First-principles data

tetragonal GaIn7As8S32 in I-4 by HSEsol -> magnetic moment per atom 0.00 Bohr magnetons per atom